Computed values

DFT-PBEsol predicts that the band of the symmetric N-C stretch of CH3 bonded to N (mixed with the torsion of OH bonded to Si; the lower in wavenumber of 2 such; one mode per cell) at the reacting site after the step O-SiMe3* + SiH(NMe2)3 → O-SiH(NMe2)2* + SiMe3(NMe2) (earlier: SiMe3(NMe2) binds at O-H and loses NMe2 as HNMe2) on α-cristobalite SiO2(101) with 4.9 single silanols per nm² (1.6 nm² cell) (remark: such values missed their lab check in r2SCAN+rVV10; the product may have lower forms) has a harmonic vibrational frequency of 940 cm^-1.